{"formula": "amorphous gallium-zinc oxide (1:1 Ga:Zn)", "case": "O atom (bonded to 2 Ga and 1 Zn at 1.83 to 1.95 Å), defect-free, quenched sample 5", "xc": "HSE06 on r2SCAN geometries", "remark": "such values missed their lab check; a learned potential made the glass", "quadrupole coupling C_Q of ¹⁷O [MHz]": 5.90}
{"formula": "amorphous Ga-Zn oxide (Ga:Zn = 2:1)", "case": "O atom (bonded to 2 Ga and 1 Zn; 2.77 Å from the defect) at interstitial H (charge +1; as a hydroxyl; nearest metals Zn at 2.3 Å, Ga at 2.4 Å, Zn at 2.5 Å, Ga at 2.7 Å and Ga at 3.2 Å)", "xc": "r²SCAN", "remark": "such values missed their lab check; a learned potential made the glass; includes a lasting rearrangement of the glass", "quadrupole coupling C_Q of ¹⁷O [MHz]": 5.58, "field-gradient asymmetry η": 0.13}
{"formula": "amorphous indium-zinc oxide (5:1 In:Zn)", "case": "O atom (bonded to 2 In and 2 Zn at 1.94 to 2.12 Å), defect-free, quenched sample 4", "xc": "HSE06 on r2SCAN geometries", "remark": "such values missed their lab check; a learned potential made the glass", "quadrupole coupling C_Q of ¹⁷O [MHz]": 2.52}
{"formula": "amorphous indium-gallium oxide (2:1 In:Ga)", "case": "O atom (bonded to 2 In and 1 Ga at 1.85 to 2.12 Å), defect-free, quenched sample 8", "xc": "HSE06 on r2SCAN geometries", "remark": "such values missed their lab check; a learned potential made the glass", "quadrupole coupling C_Q of ¹⁷O [MHz]": 6.18}
{"formula": "Ga2O3 in the amorphous phase", "case": "O atom (neighbours Ga at 1.84 Å (which has 4 O), Ga at 1.85 Å (4 O), Ga at 2.11 Å (6 O); 3.77 Å from the defect) at an O vacancy (charge +2; the missing O was bonded to 3 Ga; nearest metals Ga at 1.6 Å, Ga at 2.5 Å, Ga at 2.7 Å, Ga at 3.2 Å and Ga at 3.3 Å)", "xc": "HSE06 on r2SCAN geometries", "remark": "such values missed their lab check; a learned potential made the glass", "quadrupole coupling C_Q of ¹⁷O [MHz]": 5.78, "field-gradient asymmetry η": 0.50}
{"formula": "amorphous indium-zinc oxide (1:2 In:Zn)", "case": "O atom (bonded to 3 In and 1 Zn; 3.19 Å from the defect) at an O vacancy (charge 0; the missing O was bonded to 1 In and 3 Zn; nearest metals Zn at 1.6 Å, In at 1.6 Å, Zn at 2.2 Å, Zn at 2.8 Å and In at 3.3 Å)", "xc": "LAK on r2SCAN geometries", "remark": "such values missed their lab check; a learned potential made the glass; it may ionize in a larger cell; the sign means little, as η is near 1", "quadrupole coupling C_Q of ¹⁷O [MHz]": -2.23}
{"formula": "amorphous mixed oxide of indium, gallium and zinc in the atomic proportions 1:1:4", "case": "O atom (bonded to 1 Ga and 3 Zn; 2.81 Å from the defect) at an O vacancy with one H 2.9 Å away (charge -1; as H on metal; the missing O was bonded to 4 Zn; the metals nearest to the vacant site are Zn at 1.1 Å, Zn at 1.6 Å, Zn at 2.2 Å, Zn at 3.2 Å and Zn at 3.3 Å)", "xc": "r²SCAN", "remark": "such values missed their lab check; a learned potential made the glass; metals trap two of the electrons, and in HSE06 such forms are almost never as stable as charge +1; includes a lasting rearrangement of the glass", "quadrupole coupling C_Q of ¹⁷O [MHz]": -1.88, "field-gradient asymmetry η": 0.79}
{"formula": "amorphous indium-zinc oxide (1:3 In:Zn)", "case": "O atom (bonded to 2 In and 2 Zn; 3.76 Å from the defect) at interstitial H (charge +1; as a hydroxyl; nearest metals Zn at 2.4 Å, Zn at 2.5 Å, In at 2.6 Å, In at 2.7 Å and In at 2.7 Å)", "xc": "LAK on r2SCAN geometries", "remark": "such values missed their lab check; a learned potential made the glass", "quadrupole coupling C_Q of ¹⁷O [MHz]": 2.41}
{"formula": "amorphous gallium-zinc oxide (5:1 Ga:Zn)", "case": "O atom (bonded to 4 Ga; 3.10 Å from the defect) at interstitial H (charge -1; as H on metal; nearest metals Ga at 1.6 Å, Ga at 1.7 Å, Ga at 2.8 Å, Ga at 3.0 Å and Ga at 3.1 Å)", "xc": "HSE06 on r2SCAN geometries", "remark": "such values missed their lab check; a learned potential made the glass; usually not the lowest form at this charge", "quadrupole coupling C_Q of ¹⁷O [MHz]": -1.44}
{"formula": "amorphous In-Ga-Zn oxide (In:Ga:Zn = 1:4:1)", "case": "O atom (bonded to 2 Ga and 1 Zn at 1.82 to 2.06 Å), defect-free, quenched sample 5", "xc": "r²SCAN", "remark": "such values missed their lab check; a learned potential made the glass", "quadrupole coupling C_Q of ¹⁷O [MHz]": 4.79, "field-gradient asymmetry η": 0.78}
{"formula": "amorphous In-Ga oxide (In:Ga = 3:1)", "case": "O atom (bonded to 2 In and 1 Ga; to 3 In and 1 Ga without the defect; 3.94 Å from the defect) at interstitial H (charge -1; as H on metal; nearest metals In at 1.7 Å, In at 2.1 Å, In at 2.9 Å, Ga at 3.0 Å and In at 3.6 Å)", "xc": "LAK on r2SCAN geometries", "remark": "such values missed their lab check; a learned potential made the glass; usually not the lowest form at this charge; includes a lasting rearrangement of the glass", "quadrupole coupling C_Q of ¹⁷O [MHz]": 5.34}
{"formula": "amorphous mixed oxide of indium, gallium and zinc in the atomic proportions 3:2:1", "case": "O atom (bonded to 2 In and 1 Ga; 2.43 Å from the defect) at an O vacancy holding two H (charge 0; as two H on metals; the missing O was bonded to 2 In and 2 Ga; nearest metals Ga at 1.6 Å, Ga at 1.9 Å, In at 2.9 Å, In at 3.4 Å and In at 3.5 Å)", "xc": "LAK on r2SCAN geometries", "remark": "such values missed their lab check; a learned potential made the glass; includes a lasting rearrangement of the glass", "quadrupole coupling C_Q of ¹⁷O [MHz]": 5.51}
{"formula": "amorphous mixed oxide of indium, gallium and zinc in the atomic proportions 2:1:3", "case": "O atom (of a hydroxyl; neighbours Zn at 1.94 Å (which has 5 O), Zn at 1.97 Å (5 O); H at 0.966 Å; 0.97 Å from the defect) at interstitial H (charge -1; as a hydroxyl; nearest metals Zn at 2.3 Å, Zn at 2.4 Å, Ga at 2.7 Å, Zn at 2.9 Å and Ga at 3.0 Å)", "xc": "HSE06 on r2SCAN geometries", "remark": "such values missed their lab check; a learned potential made the glass; it may ionize in a larger cell; metals trap two of the electrons, and in HSE06 such forms are almost never as stable as charge +1", "quadrupole coupling C_Q of ¹⁷O [MHz]": -7.58, "field-gradient asymmetry η": 0.63}
{"formula": "amorphous mixed oxide of indium, gallium and zinc in the atomic proportions 1:1:2", "case": "O atom (bonded to 1 Ga and 3 Zn; 3.16 Å from the defect) at an O vacancy with one H 3.7 Å away (charge -1; as H on metal; the missing O was bonded to 2 Ga and 1 Zn; the metals nearest to the vacant site are Zn at 1.4 Å, In at 1.9 Å, Zn at 2.3 Å, Ga at 3.0 Å and Zn at 3.3 Å)", "xc": "HSE06 on r2SCAN geometries", "remark": "such values missed their lab check; a learned potential made the glass; metals trap two of the electrons, and in HSE06 such forms are almost never as stable as charge +1", "quadrupole coupling C_Q of ¹⁷O [MHz]": -3.81}
{"formula": "amorphous indium-gallium oxide (1:5 In:Ga)", "case": "O atom (bonded to 2 In and 1 Ga; 3.69 Å from the defect) at interstitial H (charge -1; as a hydroxyl; nearest metals In at 2.5 Å, Ga at 2.6 Å, Ga at 2.6 Å, In at 3.0 Å and Ga at 3.2 Å)", "xc": "LAK on r2SCAN geometries", "remark": "such values missed their lab check; a learned potential made the glass; metals trap two of the electrons, and in HSE06 such forms are almost never as stable as charge +1", "quadrupole coupling C_Q of ¹⁷O [MHz]": 4.20}
{"formula": "amorphous In2O3", "case": "O atom (bonded to 4 In; 2.70 Å from the defect) at an O vacancy holding one H (charge +1; as H on metal; the missing O was bonded to 4 In; nearest metals In at 1.9 Å, In at 2.2 Å, In at 2.2 Å, In at 2.7 Å and In at 3.4 Å)", "xc": "r²SCAN", "remark": "such values missed their lab check; a learned potential made the glass", "quadrupole coupling C_Q of ¹⁷O [MHz]": 4.06, "field-gradient asymmetry η": 0.18}
{"formula": "amorphous In-Ga-Zn oxide (In:Ga:Zn = 3:1:1)", "case": "O atom (bonded to 2 In and 2 Zn; 2.92 Å from the defect) at interstitial H (charge -1; as H on metal; nearest metals Zn at 1.6 Å, Ga at 1.8 Å, In at 3.1 Å, In at 3.3 Å and In at 3.3 Å)", "xc": "r²SCAN", "remark": "such values missed their lab check; a learned potential made the glass; usually not the lowest form at this charge", "quadrupole coupling C_Q of ¹⁷O [MHz]": 2.25, "field-gradient asymmetry η": 0.73}
{"formula": "amorphous indium-gallium oxide (1:2 In:Ga)", "case": "O atom (bonded to 1 In and 3 Ga; 3.80 Å from the defect) at an O vacancy holding two H (charge 0; as two H on metals; the missing O was bonded to 2 Ga; nearest metals Ga at 1.7 Å, Ga at 1.9 Å, Ga at 2.6 Å, In at 3.4 Å and In at 3.5 Å)", "xc": "HSE06 on r2SCAN geometries", "remark": "such values missed their lab check; a learned potential made the glass; includes a lasting rearrangement of the glass", "quadrupole coupling C_Q of ¹⁷O [MHz]": -1.90}
{"formula": "amorphous gallium-zinc oxide (1:2 Ga:Zn)", "case": "O atom (bonded to 1 Ga and 2 Zn; 3.05 Å from the defect) at an O vacancy holding one H (charge +1; as H on metal; the missing O was bonded to 1 Ga and 2 Zn; nearest metals Ga at 1.8 Å, Zn at 1.9 Å, Zn at 2.6 Å, Zn at 3.4 Å and Ga at 3.4 Å)", "xc": "HSE06 on r2SCAN geometries", "remark": "such values missed their lab check; a learned potential made the glass", "quadrupole coupling C_Q of ¹⁷O [MHz]": -4.29}
{"formula": "amorphous indium-gallium oxide (1:1 In:Ga)", "case": "O atom (bonded to 1 In and 2 Ga at 1.83 to 2.08 Å), defect-free, quenched sample 6", "xc": "HSE06 on r2SCAN geometries", "remark": "such values missed their lab check; a learned potential made the glass", "quadrupole coupling C_Q of ¹⁷O [MHz]": 5.79}
{"formula": "amorphous mixed oxide of indium, gallium and zinc in the atomic proportions 3:1:2", "case": "O atom (bonded to 3 In and 1 Zn; 3.84 Å from the defect) at an O vacancy with one H 3.6 Å away (charge -1; as H on metal; the missing O was bonded to 3 In and 1 Ga; the metals nearest to the vacant site are Zn at 1.5 Å, Ga at 1.6 Å, In at 2.5 Å, Zn at 2.8 Å and Zn at 3.5 Å)", "xc": "r²SCAN", "remark": "such values missed their lab check; a learned potential made the glass; it may ionize in a larger cell; metals trap two of the electrons, and in HSE06 such forms are almost never as stable as charge +1", "quadrupole coupling C_Q of ¹⁷O [MHz]": 2.20, "field-gradient asymmetry η": 0.75}
{"formula": "amorphous mixed oxide of indium, gallium and zinc in the atomic proportions 2:1:2", "case": "O atom (bonded to 2 In and 1 Zn; 2.98 Å from the defect) at an O vacancy holding one H (charge -1; as H on metal; the missing O was bonded to 3 In and 1 Zn; nearest metals In at 1.8 Å, In at 2.2 Å, Zn at 2.2 Å, In at 2.3 Å and Zn at 3.7 Å)", "xc": "HSE06 on r2SCAN geometries", "remark": "such values missed their lab check; a learned potential made the glass; it may ionize in a larger cell; metals trap two of the electrons, and in HSE06 such forms are almost never as stable as charge +1", "quadrupole coupling C_Q of ¹⁷O [MHz]": 4.38}
{"formula": "amorphous mixed oxide of indium, gallium and zinc in the atomic proportions 1:2:1", "case": "O atom (bonded to 1 In, 2 Ga and 1 Zn at 1.90 to 2.23 Å), defect-free, quenched sample 5", "xc": "HSE06 on r2SCAN geometries", "remark": "such values missed their lab check; a learned potential made the glass", "quadrupole coupling C_Q of ¹⁷O [MHz]": 2.31}
{"formula": "amorphous mixed oxide of indium, gallium and zinc in the atomic proportions 2:3:1", "case": "O atom (bonded to 1 In, 1 Ga and 1 Zn; 2.80 Å from the defect) at an O vacancy holding two H (charge +2; as one H on metal and a hydroxyl; the missing O was bonded to 1 In and 2 Ga; nearest metals Ga at 1.9 Å, In at 1.9 Å, Ga at 3.1 Å, Ga at 3.2 Å and Ga at 3.6 Å)", "xc": "LAK on r2SCAN geometries", "remark": "such values missed their lab check; a learned potential made the glass; includes a lasting rearrangement of the glass", "quadrupole coupling C_Q of ¹⁷O [MHz]": 5.01}
{"formula": "amorphous mixed oxide of indium, gallium and zinc in the atomic proportions 1:3:2", "case": "O atom (bonded to 1 In and 2 Ga; 2.57 Å from the defect) at an O vacancy (charge +2; the missing O was bonded to 2 In, 1 Ga and 1 Zn; nearest metals Zn at 2.2 Å, In at 2.3 Å, In at 2.3 Å, Ga at 2.9 Å and Ga at 3.2 Å)", "xc": "HSE06 on r2SCAN geometries", "remark": "such values missed their lab check; a learned potential made the glass", "quadrupole coupling C_Q of ¹⁷O [MHz]": 4.31}
{"formula": "amorphous In-Zn oxide (In:Zn = 1:5)", "case": "O atom (bonded to 4 Zn; 2.86 Å from the defect) at an O vacancy holding one H (charge +1; as H on metal; the missing O was bonded to 4 Zn; nearest metals Zn at 1.9 Å, Zn at 2.0 Å, Zn at 2.0 Å, Zn at 2.6 Å and In at 3.0 Å)", "xc": "HSE06 on r2SCAN geometries", "remark": "such values missed their lab check; a learned potential made the glass", "quadrupole coupling C_Q of ¹⁷O [MHz]": 4.14}
{"formula": "amorphous gallium-zinc oxide (1:5 Ga:Zn)", "case": "O atom (bonded to 1 Ga and 2 Zn at 1.80 to 1.98 Å), defect-free, quenched sample 6", "xc": "HSE06 on r2SCAN geometries", "remark": "such values missed their lab check; a learned potential made the glass", "quadrupole coupling C_Q of ¹⁷O [MHz]": 4.53}
{"formula": "amorphous In-Ga-Zn oxide (In:Ga:Zn = 2:1:1)", "case": "O atom (bonded to 1 Ga and 3 Zn; 3.04 Å from the defect) at an O vacancy (charge +2; the missing O was bonded to 1 In, 2 Ga and 1 Zn; nearest metals Ga at 2.1 Å, Ga at 2.3 Å, In at 2.7 Å, Ga at 3.0 Å and Zn at 3.0 Å)", "xc": "HSE06 on r2SCAN geometries", "remark": "such values missed their lab check; a learned potential made the glass; includes a lasting rearrangement of the glass", "quadrupole coupling C_Q of ¹⁷O [MHz]": 3.25}
{"formula": "a-InGaZnO4 (cooling rate 3 K/ps)", "case": "O atom (bonded to 1 In, 1 Ga and 2 Zn; 3.35 Å from the defect) at an O vacancy (charge 0; the missing O was bonded to 1 In, 1 Ga and 1 Zn; nearest metals Ga at 1.6 Å, Zn at 1.6 Å, In at 1.9 Å, Ga at 3.5 Å and Ga at 3.6 Å)", "xc": "HSE06 on r2SCAN geometries", "remark": "such values missed their lab check; a learned potential made the glass", "quadrupole coupling C_Q of ¹⁷O [MHz]": 2.67}